PBEsol on HSE06 geometries run on SiO2 layer on the 4H-SiC(1-100) surface, interstitial H (charge -1; 5.5 Å into the 4H-SiC from the interface; nearest its centre are H at 0.0 Å, Si at 1.7 Å and Si at 1.8 Å) in a stack (remark: atoms' shifts narrowly missed their lab check; one small model of the interface) finished: defect-induced initial-state Si 2p core-level shift for one atom 1.7 Å from the defect center = -0.54 eV, defect-induced ΔEB(Si 2p) (initial state, averaged over 2 atoms 1.8 Å from the defect center) = -0.52 eV, defect-induced C 1s core-level binding energy shift (initial-state approximation, mean of 2 atoms at 2.2 Å from the defect centre, lower-valued of 2 groups there) = -0.68 eV, defect-induced C 1s XPS binding energy shift in the initial-state approximation, averaged over the 3 atoms forming the higher-valued of 2 sets located 2.2 Å from the center of the defect = -0.43 eV, defect-induced initial-state C 1s core-level shift for one atom 2.3 Å from the defect center = -0.67 eV, defect-induced ΔEB(Si 2p) (initial state, averaged over 3 atoms 2.6 Å from the defect center) = -0.35 eV
PBEsol on HSE06 geometries run on SiO2 layer on the (111) surface of silicon, Si vacancy (charge -1; spin moment 1 μB; 0.9 Å into the Si from the interface; nearest its centre are Si at 1.3 Å, Si at 1.9 Å and O at 1.9 Å) in a stack (remark: atoms' shifts narrowly missed their lab check; one small model of the interface; the carrier is trapped on other atoms nearby) finished: defect-induced initial-state Si 2p core-level shift for one atom 3.9 Å from the defect center = -0.34 eV, defect-induced O 1s core-level binding energy shift (initial-state approximation, single atom at 3.9 Å from the defect centre, lower-valued of 2 groups there) = -0.32 eV, initial-state ΔBE(O 1s) due to the defect (single atom, higher ΔBE of 2 site types 3.9 Å from defect center) = -0.26 eV, defect-induced initial-state Si 2p core-level shift for one atom 4.0 Å from the defect center = -0.44 eV
PBEsol on HSE06 geometries run on Hf0.5Zr0.5O2/SiO2 on Si(001), interstitial H (charge +1; 2.8 Å into the amorphous SiO2 from the SiO2/Hf0.5Zr0.5O2 interface nearest the channel's lower face; nearest its centre are H at 0.0 Å, O at 1.0 Å and O at 1.8 Å) in a stack (remark: atoms' shifts narrowly missed their lab check; one small model of the interface) finished: defect-induced initial-state Si 2p core-level shift for one atom 2.8 Å from the defect center = 0.45 eV, defect-induced initial-state Zr 3d core-level shift for one atom 2.8 Å from the defect center = 0.56 eV, defect-induced initial-state O 1s core-level shift for one atom 3.0 Å from the defect center = 0.29 eV, defect-induced O 1s core-level binding energy shift (initial-state approximation, mean of 2 atoms at 3.1 Å from the defect centre, lower-valued of 2 groups there) = 0.27 eV, initial-state ΔBE(O 1s) due to the defect (single atom, higher ΔBE of 2 site types 3.1 Å from defect center) = 0.34 eV, defect-induced ΔEB(O 1s) (initial state, averaged over 2 atoms 3.3 Å from the defect center) = 0.47 eV